Calculated properties

pristine Si(100) in the p(2×2) asymmetric-dimer structure, band of the antisymmetric deformation of CH3 bonded to N (mixed with the antisymmetric deformation of CH3 bonded to C; scissor of CH2 bonded to C and N; 10 modes per cell) at the reacting site after the step Hf(NEtMe)4 → Hf(NEtMe)3* + NEtMe*, slab model with a cell area of 1.2 nm²; DFT-PBEsol (remark: the product may have lower forms); harmonic vibrational frequency (intensity-weighted average) 1392 cm⁻¹